Simulation summary

amorphous 1:3:6 indium-gallium-zinc oxide, Zn atom (bonded to 4 O at 1.91 to 2.02 Å) (the higher in coupling of 2 such), quenched structure 1, no defects | r2SCAN with semicore states (remark: such values missed their lab check; a learned potential made the glass; the sign means little, as η is near 1) | quadrupole coupling C_Q of ⁶⁷Zn 16.3 MHz
amorphous In-Ga-Zn oxide (In:Ga:Zn = 4:2:3), Zn atom (bonded to 5 O; 3.69 Å from the defect) at an O vacancy (charge 0; the missing O was bonded to 4 In; nearest metals In at 2.2 Å, In at 2.2 Å, In at 2.4 Å, In at 2.4 Å and In at 3.1 Å) | LAK on r2SCAN geometries (remark: such values missed their lab check; a learned potential made the glass) | quadrupole coupling C_Q of ⁶⁷Zn 19.0 MHz